{"formula": "O dangling bond with a single Hf back neighbor near the interface of an amorphous HfO2 film on monolayer WSe2", "case": "1.2 Å into the amorphous HfO2 from interface 1, total charge 0, reaction: O-H → bare O + H on a nearby anion", "xc": "HISS", "remark": "one path at one site in one model; the atom ends bonded to another, not bare; not checked against measurements", "reverse barrier [eV]": 0.55, "reaction energy (final less initial state) [eV]": 1.29}
{"formula": "amorphous In-Zn-O with In:Zn = 2:1", "case": "O atom (of a hydroxyl; neighbours Zn at 2.00 Å (which has 4 O), Zn at 2.08 Å (5 O), In at 2.30 Å (6 O); H at 0.976 Å; 0.98 Å from the defect) at interstitial H (charge -1; as a hydroxyl; nearest metals Zn at 2.4 Å, Zn at 2.5 Å, In at 2.7 Å, In at 2.8 Å and In at 3.0 Å)", "xc": "r2SCAN ΔSCF", "remark": "a learned potential made the glass; metals trap two of the electrons, and in HSE06 such forms are almost never as stable as charge +1; includes a lasting rearrangement of the glass; without the cell's charged background, about 0.2 eV higher per unit of positive charge", "core-level O 1s binding-energy shift (relative to its element's mean in the defect-free film) [eV]": 1.18}
{"formula": "Si dopant on the Hf site at the 180° (010) domain wall in orthorhombic Pca2_1 HfO2", "case": "with the tetragonal pattern kept and the polar layers in register, at +1% biaxial strain across the polar axis, charge 0, defect at (0, 0, 0) of the non-polar parent's cell, one defect per 53 Å² of wall, wall moving with oxygen staying in its cation tetrahedron", "xc": "r2SCAN+rVV10", "remark": "not checked against measurements", "barrier for the same area of wall without the defect [eV]": 0.315}
{"formula": "clean silver (111) surface", "case": "ordered monolayer of the thiol C6HF5S (R-SH → RS* + ½ H2, R = pentafluorophenyl), 3.47 molecules per nm², 2 per cell", "xc": "rev-vdW-DF2", "remark": "this kind of calculation missed its lab check; without the metal adatoms that real thiolates bind; such tilts were far too large", "mean tilt of the tails from the surface normal [degrees]": 38}
{"formula": "V_Al defect in the interface region of a-Al2O3 on a-InGaZnO4", "case": "1.8 Å into the amorphous Al2O3 from interface 1", "xc": "TASK", "remark": "one site in one model; a metastable level in HSE06; the glass itself may hold the carrier; includes a wider rearrangement of the stack; the same calculation in HSE06 missed its lab check", "transition level above valence band of amorphous InGaZnO4 (-1/-2) [eV]": 0.33}
{"formula": "amorphous Ga2O3", "case": "O atom (bonded to 3 Ga; 3.12 Å from the defect) at an O vacancy holding two H (charge +2; as one H on metal and a hydroxyl; the missing O was bonded to 3 Ga; nearest metals Ga at 1.8 Å, Ga at 1.8 Å, Ga at 2.3 Å, Ga at 2.9 Å and Ga at 3.3 Å)", "xc": "DFT-r2SCAN", "remark": "not checked against measurements; a learned potential made the glass; without the cell's charged background, about 0.2 eV higher per unit of positive charge; with the core hole its sign may differ", "initial-state O 1s binding-energy shift (relative to its element's mean in the defect-free film) [eV]": 0.05, "initial-state O 1s binding-energy shift (relative to the same atom without the defect) [eV]": 0.24}
{"formula": "alpha-Al2O3", "sg": "R-3c", "case": "Mg on Al's site next to a vacancy of O, net spin 0 μB at charge +1 and 1 μB at charge 0", "xc": "DFT-r2SCAN", "mass-weighted displacement ΔQ between the charge states (+1/0) [amu^½ Å]": 1.80, "largest displacement of an atom between the charge states (+1/0) [Å]": 0.20}
{"formula": "parallel-plate capacitor of wurtzite-type Al0.86Sc0.14N(0001) with both Ni(111) plates grounded", "case": "8 cation planes thick, ordered alloy with zigzag chains of the rarer cation, fcc Ni strained to fit the film, abrupt single-domain model, planes counted from the interface that the polarization points away from", "xc": "r2SCAN+rVV10", "remark": "not checked against measurements", "density of states at the Fermi level in cation plane 7 [per eV per cation]": 0.0057, "density of states at the Fermi level in cation plane 8 [per eV per cation]": 0.018}
{"formula": "amorphous In-Ga-Zn-O (In:Ga:Zn = 1:3:6)", "case": "O atom (bonded to 2 Ga and 2 Zn; to 1 Ga and 3 Zn without the defect; 3.92 Å from the defect) at an O vacancy (charge +2; the missing O was bonded to 1 Ga and 3 Zn; nearest metals Zn at 2.0 Å, Zn at 2.0 Å, Ga at 2.2 Å, Zn at 2.8 Å and Ga at 3.0 Å)", "xc": "DFT-r2SCAN", "remark": "such values missed their lab check; a learned potential made the glass; includes a lasting rearrangement of the glass", "quadrupole coupling C_Q of ¹⁷O [MHz]": 1.94, "field-gradient asymmetry η": 0.70}
{"formula": "OH on β-Si3N4(0001) (6.0 Si-H/nm², 6.0 NH/nm²)", "case": "coverage 0.67 per nm², reacted: its O on 1 Si, H came loose from the slab, and in the surface 1 Si-H bond opened", "xc": "r2SCAN+rVV10", "remark": "not checked against measurements; other products may be lower", "reactive adsorption energy from the gas (negative if exothermic) [eV]": -1.84}
{"formula": "Pca2_1 ZrO2 (111) slab in vacuum (6 cation layers)", "case": "polar axis c, with 1 × (OH⁻ added on the positive face and H⁺ added on the negative face), doped with 1 Ti for Zr per 46 Å² cell, dopants in the outermost cation layer at the polarization's positive face", "xc": "one-shot HSE06 on r2SCAN+rVV10 orbitals and geometries", "remark": "not checked against measurements; sensitive to the arrangement of H; the k-mesh can miss a band edge", "ionisation energy (polarization's positive face) [eV]": 7.42, "ionisation energy (polarization's negative face) [eV]": 6.88, "electron affinity (polarization's positive face) [eV]": 2.27, "electron affinity (polarization's negative face) [eV]": 1.72, "calculated band gap (counting any surface states) [eV]": 5.15}
{"formula": "interstitial Si near the interface of SiO2 on Si(001) (model 3)", "case": "4.2 Å into the amorphous SiO2 from interface 1, bonded to 4 O at charge +2, bonded to 3 O + 1 Si at charge 0", "xc": "DFT-HSE06", "remark": "one site in one model; the defect moves or rebonds away from this site; this method missed its lab check", "isotropic Si-29 hyperfine coupling of the atom with the most spin (charge state +1) [MHz]": -745.4}
{"formula": "aqueous cleavage of the Si-As bond of SiH2(OH)-AsH2 (a cluster model of arsenic-doped silicon) by HF with H3O⁺", "case": "3 further explicit waters, etchant at 1 mol/L, its parts already together, associative path", "xc": "ωB97M-V/C-PCM//B3LYP-D4", "remark": "this method missed its lab check; the change with temperature is unreliable", "log10 of the Eyring rate per bond in s⁻¹ (80 °C, 1 mol/L of preassociated etchant)": 2.4}
{"formula": "MgCl2 surface with (10-14) orientation", "case": "reaction Mg(CNCH3)2* + 2 Cl* → Mg vacancy + MgCl2(CNCH3)2(g) at a top Mg atom (originally bonded to 5 Cl), 1.56 nm² cell", "xc": "HSE06-D3(BJ)//r2SCAN+rVV10", "remark": "not checked against measurements; a state may be metastable", "desorption energy of the etch product [eV]": 2.97}
{"formula": "cubic yttrium oxide", "case": "Hf_Y–V_O, charge 0, spin 1/2, on the Y site with 6 O at a mean 2.28 Å, about C1 symmetry, nucleus: Hf with 5 O at 2.06 to 2.23 Å, part of the defect, 4.1 Å from the atom with the most spin", "xc": "r2SCAN on HSE06 geometries", "remark": "hardly checked against measurements for such a metal; the isotropic part lacks core polarization", "isotropic ¹⁷⁷Hf hyperfine coupling a [MHz]": 52.5, "axial ¹⁷⁷Hf hyperfine coupling b (A∥ = a + 2b) [MHz]": 2.11}
{"formula": "BiSbTe3", "sg": "P2/m", "case": "point defect Sr_Bi, an ordered alloy", "xc": "r2SCAN+rVV10 with HSE06 band edges + a hydrogenic model with r2SCAN's band mass", "remark": "an unsure finite-size correction; spin-orbit coupling matters here, and is left out; this method missed its lab check", "transition level above valence band (0/-1) [eV]": 0.00, "transition level below conduction band (0/-1) [eV]": 0.60}
{"formula": "ordered Ga0.75Al0.25P", "sg": "P-43m", "case": "point defect Sn_Ga, an ordered alloy, with the pure elements as reservoirs", "xc": "rev-vdW-DF2 with HSE06 band edges", "remark": "not checked against measurements", "formation energy with Fermi level in mid gap [eV]": 1.24, "most stable charge with Fermi level in mid gap [e]": 1}
{"formula": "zirconium disilicide", "sg": "Cmcm", "case": "vacancy-mediated migration of Au, on Si's site, paired with a vacancy of Si, axes c < a < b", "xc": "PBEsol on r2SCAN geometries", "remark": "the same calculation in r2SCAN missed its lab check", "activation energy of diffusion at a fixed vacancy concentration [eV]": 1.61}
{"formula": "Al in place of Hf at the 180° domain wall on (010) in polar orthorhombic (Pca21) HfO2", "case": "with the tetragonal pattern kept and the polar layers in register, at -2% biaxial strain across the polar axis, charge -1, defect at (0, 0, 0) of the non-polar parent's cell, one defect per 52 Å² of wall, wall moving with oxygen staying in its cation tetrahedron", "xc": "PBEsol on r2SCAN+rVV10 geometries", "remark": "not checked against measurements", "barrier for the same area of wall without the defect [eV]": 0.131}
{"formula": "Pca2_1 ZrO2 (111) slab in vacuum (6 cation layers)", "case": "polar axis c, with 1 × (OH⁻ added on the positive face and H⁺ added on the negative face), doped with 1 Ge for Zr per 46 Å² cell, dopants in the outermost cation layer at the polarization's positive face", "xc": "r2SCAN on r2SCAN+rVV10 geometries", "remark": "the same calculation in r2SCAN+rVV10 missed its lab check", "segregation energy from the film's middle (negative if favorable) [eV per Ge]": -0.585}
{"formula": "Ge(100)-(2×1), with one SH and one H on each dimer, and every SH on the same side of the row", "case": "Ti atom (in Cl3Ti; bonded to 3 Cl, and to S of the surface) of the adsorbed product of the step S-H* + TiCl4 → S-TiCl3* + HCl, coverage 0.78 per nm²", "xc": "r2SCAN ΔSCF on r2SCAN+rVV10 geometries", "remark": "not checked against measurements; the product may have lower forms; less sure for a transition metal in a compound", "initial-state part of the Ti 2p3/2 shift (relative to Ti bonded to 4 Cl in gaseous TiCl4) [eV]": -0.57}
{"formula": "bare Cu(111) surface", "case": "Ga atom (bonded to 3 F, and to Cu of the surface) of intact adsorbed GaF3, coverage 1.14 per nm²", "xc": "r2SCAN on r2SCAN+rVV10 geometries", "Bader charge of Ga (ground state) [e]": 1.54, "Bader charge of Ga (with the core hole, counting its charge) [e]": 1.62, "adsorbate's gain of Bader electrons with the core hole (which overstates the charge transfer)": 0.88}
{"formula": "monoclinic HfO2", "sg": "P21/c", "case": "Nb on Hf's site next to interstitial N, charge -1, spin 1/2, about C1 symmetry, nucleus: Hf with 7 O at 2.02 to 2.28 Å, 3.28 Å from the atom with the most spin", "xc": "DD-PBE0 on HSE06 geometries", "remark": "hardly checked against measurements for such a metal; this charge is never the stable one; the isotropic part lacks core polarization", "isotropic ¹⁷⁷Hf hyperfine coupling a [MHz]": 7.16, "axial ¹⁷⁷Hf hyperfine coupling b (A∥ = a + 2b) [MHz]": 0.25}
{"formula": "polar orthorhombic (Pca21) HfO2 with Sr on 6.25% of the cation sites and compensating vacancies on 3.12% of the O sites", "case": "(001) film at 0% biaxial strain, one quasi-random Hf30Sr2O62 cell, uniform polarization reversal through the tetragonal structure", "xc": "DFT-PBEsol", "remark": "the same calculation in r2SCAN+rVV10 missed its lab check; the tetragonal structure is distorted; real films switch at far lower fields", "intrinsic coercive field from the path's steepest slope (forward) [MV/cm]": 13.8, "intrinsic coercive field from the path's steepest slope (backward) [MV/cm]": 6.4}